Crystal & Symmetry & Method & Remark & Ballistic conductance per unit area across the (001) plane [×10¹⁵ S/m²] & Ballistic conductance per unit area across the (100) plane [×10¹⁵ S/m²] & Ballistic conductance per unit area across the (010) plane [×10¹⁵ S/m²] & Ballistic conductance per unit area across the (110) plane [×10¹⁵ S/m²] & Ballistic conductance per unit area across the (101) plane [×10¹⁵ S/m²] & Ballistic conductance per unit area across the (011) plane [×10¹⁵ S/m²] \\
\hline
YCoSi2 & Cmcm & DFT (PBEsol) & not checked against measurements & 0.772 & 0.639 & 0.331 & 0.628 & 0.714 & 0.757 \\
Pt$_3$Ge$_2$ & Cmcm, no. 63 & TASK & not checked against measurements; the lattice has imaginary phonons at 295 K in one or more functionals & 0.518 & 0.731 & 0.499 & 0.712 & 0.686 & 0.513 \\